[PET-OMat-S (machine-learned potential)] NiAlO₃ in R-3, #148: elastic constant C11 = 288.1 GPa, elastic constant C12 = 155.8 GPa, elastic constant C13 = 105.4 GPa, elastic constant C33 = 278.1 GPa, elastic constant C44 = 25.16 GPa
[DFT-PBEsol] NaInTe₂ in P-4m2, #115: elastic constant C11 = 44.48 GPa, elastic constant C12 = 9.03 GPa, elastic constant C13 = 18.71 GPa, elastic constant C33 = 37.87 GPa, elastic constant C44 = -0.36 GPa
[SevenNet-0+D3(BJ) (machine-learned potential)] LaYNb₂O₈ in I-4, #82 (remark: doubtful: the cell is unstable against strain in DFT): elastic constant C11 = 196.6 GPa, elastic constant C12 = 112.6 GPa, elastic constant C13 = 70.84 GPa, elastic constant C33 = 170.0 GPa, elastic constant C44 = 33.93 GPa
[DFT-r2SCAN] Na₂PtO₂ in P-3m1, #164 (remark: doubtful: the cell is unstable against strain in DFT): elastic constant C11 = 17.49 GPa, elastic constant C12 = 120.8 GPa, elastic constant C13 = 9.92 GPa, elastic constant C33 = 36.48 GPa, elastic constant C44 = 2.64 GPa
[SevenNet-l3i5 (machine-learned potential)] Y₆CoO₁₂ in R-3, #148: elastic constant C11 = 151.3 GPa, elastic constant C12 = 165.8 GPa, elastic constant C13 = 97.55 GPa, elastic constant C33 = 196.1 GPa, elastic constant C44 = 33.41 GPa
[PET-MAD-S 1.6 (machine-learned potential)] YPt₂Sn in Fm-3m, #225: elastic constant C11 = -77.89 GPa, elastic constant C12 = 309.6 GPa, elastic constant C13 = 114.2 GPa, elastic constant C33 = 118.2 GPa, elastic constant C44 = -228.8 GPa
[SevenNet-l3i5 (machine-learned potential)] RuAuBi2O6 in R3 (remark: doubtful: the cell is unstable against strain in DFT): elastic constant C11 = 86.60 GPa, elastic constant C12 = 144.8 GPa, elastic constant C13 = 42.61 GPa, elastic constant C33 = 35.31 GPa, elastic constant C44 = 16.89 GPa
[rVV10] AlSnSe₃ in P-31m, #162: elastic constant C11 = 97.20 GPa, elastic constant C12 = 34.08 GPa, elastic constant C13 = 11.39 GPa, elastic constant C33 = 33.65 GPa, elastic constant C44 = 0.31 GPa
[MACE-MPA-0 (machine-learned potential)] Ta₃Sb₂ in R-3m, #166: elastic constant C11 = 193.5 GPa, elastic constant C12 = 136.6 GPa, elastic constant C13 = 83.95 GPa, elastic constant C33 = 159.1 GPa, elastic constant C44 = 8.63 GPa
[MACE-MPA-0+D3(BJ) (machine-learned potential)] Ag₇TaO₆ in R3, #146: elastic constant C11 = 98.97 GPa, elastic constant C12 = 74.98 GPa, elastic constant C13 = 61.92 GPa, elastic constant C33 = 72.59 GPa, elastic constant C44 = 7.28 GPa
[DFT-PBEsol] HfHgSe₂ in P3m1, #156: elastic constant C11 = 79.94 GPa, elastic constant C12 = 15.86 GPa, elastic constant C13 = 2.52 GPa, elastic constant C33 = 26.43 GPa, elastic constant C44 = -2.12 GPa
[DFT-PBEsol] Ag2SnTeO6 in R3 (remark: doubtful: the cell is unstable against strain in DFT): elastic constant C11 = 189.4 GPa, elastic constant C12 = 110.8 GPa, elastic constant C13 = 69.58 GPa, elastic constant C33 = 98.21 GPa, elastic constant C44 = -9.09 GPa
[MACE-MPA-0 (machine-learned potential)] AgInSb in P4/nmm, #129: elastic constant C11 = 44.80 GPa, elastic constant C12 = 54.26 GPa, elastic constant C13 = 36.51 GPa, elastic constant C33 = 62.34 GPa, elastic constant C44 = -18.51 GPa
[DFT (LDA)] calcium thioaluminate in P-42m, #111: elastic constant C11 = 57.91 GPa, elastic constant C12 = 54.90 GPa, elastic constant C13 = 28.55 GPa, elastic constant C33 = 71.44 GPa, elastic constant C44 = -7.87 GPa
[MACE-MPA-0 (machine-learned potential)] Hf₃TaAs in Pm-3m, #221: elastic constant C11 = 268.4 GPa, elastic constant C12 = 62.09 GPa, elastic constant C44 = 0.29 GPa
[DFT-PBEsol] TiTa₂VC₃ in R3m, #160 (remark: doubtful: the cell is unstable against strain in DFT): elastic constant C11 = 441.8 GPa, elastic constant C12 = 156.1 GPa, elastic constant C13 = 151.7 GPa, elastic constant C33 = 389.7 GPa, elastic constant C44 = -100.8 GPa